Simulation summary

Pt8Cu (space group I4/mmm), on the lattice of Rh8Cu; MS-B86bl; average DOS within approximately ±0.2 eV of the Fermi level: 1.042 states/eV per atom
C5H7N11O6 (space group P-1, #2), external pressure of 2 GPa; HSE06+D3(BJ) (remark: doubtful: the cell isn't fully relaxed); conduction-band effective mass: 4.63 m0
HfW2Si2C5 (space group R3m, #160); PET-OMAD-S (machine-learned potential); formation enthalpy: 0.24 eV per atom
V3GaC (space group Cmcm, #63), external pressure of 1.5 GPa; r²SCAN; unit cell dimension a: 2.969 Å; b lattice parameter: 10.13 Å; lattice constant c: 7.927 Å; theoretical density: 6.532 g/cc; mean NN distance: 2.119 Å; shortest C–neighbor distance in the first coordination shell: 2.005 Å